DFT results

When a (211)-oriented Zr6AlGe surface (space group Fm-3m, #225) is calculated with r2SCAN meta-GGA, the surface energy σ is 1.82 J m-2.
We ran r2SCAN meta-GGA on the (601) surface of MgZr4O9 (space group C2/m) (remark: may be polar) and found that its surface energy σ is 1.38 J m-2.